trigonal ordered Al0.5Ga0.5N [P3m1, trigonal], -1.5% uniaxial strain parallel to [1-100] by optB86b-vdW -> electron effective mass 0.24 m_e